{"compound": "ZrAlAs", "space_group": "P4/nmm", "method": "r2SCAN", "volumetric mass density [g cm⁻³]": 5.66, "signed distance to the hull of all other phases (positive above) [meV atom⁻¹]": 241, "cohesive energy Ec [eV per atom]": 4.75, "density of states at the Fermi level [per eV per atom]": 0.48}
{"compound": "HfTiB4", "space_group": "P6/mmm", "method": "phonons alone in r2SCAN, at 300 K", "electron λ_mfp (300 K, r2SCAN) [nm]": 40.4}